First-principles data

1. gaseous SiMe3I, name: iodotrimethylsilane: G0W0@ωB97X-D3(BJ)//ωB97X-D3(BJ) (remark: not checked against measurements) binding energy of occupied level 8, counted from the highest, with levels of like energy grouped 20.7 eV, binding energy of occupied level 9, counted from the highest, with levels of like energy grouped 22.4 eV, binding energy of occupied level 10, counted from the highest, with levels of like energy grouped 23.3 eV
2. gaseous GaMe2(NCO), name: (isocyanato)dimethylgallium: G0W0@ωB97X-D3(BJ)//ωB97X-D3(BJ) (remark: not checked against measurements) binding energy of occupied level 8, counted from the highest, with levels of like energy grouped 17.5 eV, binding energy of occupied level 9, counted from the highest, with levels of like energy grouped 22.4 eV, binding energy of occupied level 10, counted from the highest, with levels of like energy grouped 22.6 eV, binding energy of occupied level 11, counted from the highest, with levels of like energy grouped 26.4 eV, binding energy of occupied level 12, counted from the highest, with levels of like energy grouped 28.2 eV, binding energy of occupied level 13, counted from the highest, with levels of like energy grouped 33.1 eV
3. gaseous GaCl3(NCMe), name: (acetonitrile)trichlorogallium: G0W0@ωB97X-D3(BJ)//ωB97X-D3(BJ) (remark: not checked against measurements) binding energy of occupied level 8, counted from the highest, with levels of like energy grouped 17.8 eV, binding energy of occupied level 9, counted from the highest, with levels of like energy grouped 19.3 eV, binding energy of occupied level 10, counted from the highest, with levels of like energy grouped 23.9 eV, binding energy of occupied level 11, counted from the highest, with levels of like energy grouped 24.6 eV, binding energy of occupied level 12, counted from the highest, with levels of like energy grouped 26.7 eV, binding energy of occupied level 13, counted from the highest, with levels of like energy grouped 27.1 eV
4. gaseous SbCl3(OH2), name: aquatrichloroantimony: G0W0@ωB97X-D3(BJ)//ωB97X-D3(BJ) (remark: not checked against measurements) binding energy of occupied level 8, counted from the highest, with levels of like energy grouped 13.9 eV, binding energy of occupied level 9, counted from the highest, with levels of like energy grouped 14.3 eV, binding energy of occupied level 10, counted from the highest, with levels of like energy grouped 15.7 eV, binding energy of occupied level 11, counted from the highest, with levels of like energy grouped 18.5 eV, binding energy of occupied level 12, counted from the highest, with levels of like energy grouped 19.5 eV, binding energy of occupied level 13, counted from the highest, with levels of like energy grouped 24.7 eV
5. gaseous AlMe2(StBu), name: (tert-butanethiolato)dimethylaluminium: G0W0@ωB97X-D3(BJ)//ωB97X-D3(BJ) (remark: not checked against measurements) binding energy of occupied level 8, counted from the highest, with levels of like energy grouped 13.7 eV, binding energy of occupied level 9, counted from the highest, with levels of like energy grouped 14.1 eV, binding energy of occupied level 10, counted from the highest, with levels of like energy grouped 15.3 eV, binding energy of occupied level 11, counted from the highest, with levels of like energy grouped 15.6 eV, binding energy of occupied level 12, counted from the highest, with levels of like energy grouped 17.8 eV, binding energy of occupied level 13, counted from the highest, with levels of like energy grouped 21.6 eV
6. gaseous ZnCl2(NMe3), name: dichloro(trimethylamine)zinc: G0W0@ωB97X-D3(BJ)//ωB97X-D3(BJ) (remark: not checked against measurements) binding energy of occupied level 8, counted from the highest, with levels of like energy grouped 14.5 eV, binding energy of occupied level 9, counted from the highest, with levels of like energy grouped 15.3 eV, binding energy of occupied level 10, counted from the highest, with levels of like energy grouped 17.0 eV, binding energy of occupied level 11, counted from the highest, with levels of like energy grouped 17.0 eV, binding energy of occupied level 12, counted from the highest, with levels of like energy grouped 17.3 eV, binding energy of occupied level 13, counted from the highest, with levels of like energy grouped 17.5 eV